Task: estimate the r2SCAN meta-GGA result for the recoil ejection of Cl from the surface of aminated monoclinic HfO2(001), with 3.8 bridging NH2 and 3.8 bridging OH per nm², then modified (added HCl: 5.7 per nm²) (kick along the outward normal to the Cl atom, which has no covalent bonds to the surface and lies 0.08 Å below the highest atom, 1.06 nm² cell at 0 K) (remark: not checked against measurements; it's an ion on the surface but leaves neutral, so this includes moving an electron).
Answer: unrelaxed removal energy of neutral Cl (all atoms fixed) 5.27 eV